DFT results

Ca-La-Ni compound Ca3LaNi8 (R3m, rhombohedral), neutral vacant calcium site (next to 4 Ca and 12 Ni), 36 atoms per supercell by r2SCAN meta-GGA -> density of states within about 0.4 eV of the Fermi level 0.778 states/eV per atom
Nb4CrFeB4 (P4/m) by MACE-MPA-0 (machine-learned potential) -> energy of formation -0.64 eV/atom
GdCr2Si2 (gadolinium chromium silicide) (I4/mmm, tetragonal), (100) slab, film thickness 3.8 Å by r2SCAN meta-GGA (remark: doubtful) -> surface energy 1.64 J/m2
WMo2CrN4 (tungsten molybdenum chromium nitride) (P-6m2, hexagonal), (11-20) slab, film thickness 7.0 Å by r2SCAN meta-GGA -> mean distance to the nearest neighbour 2.029 Å, distance between the film's outermost nuclei 5.628 Å, shortest distance between two atoms 1.891 Å
Ta-Mo-Co-Al compound TaMoCo3Al7 (P1, triclinic), lead atom occupying an aluminum lattice site (next to 10 Al, 1 Mo and 1 Ta), 1 out of 21 by optB88-vdW -> density of states within about 0.4 eV of the Fermi level 0.708 states/eV per atom
V-Cu-Ga compound V2CuGa (P21/m, monoclinic), (010) slab, film thickness 9.4 Å by DFT (PBEsol) -> work function 4.06 eV
Pb2CdS3 (lead cadmium sulfide) (Immm, orthorhombic), (100) slab, film thickness 6.0 Å by r2SCAN meta-GGA -> surface energy 0.75 J/m2
Y-Nb-Pd compound YNb2Pd9 (I4/mmm, tetragonal), neutral vacant palladium site (site 3 of 4), 24 atoms per supercell by r2SCAN meta-GGA -> density of states within about 0.4 eV of the Fermi level 0.428 states/eV per atom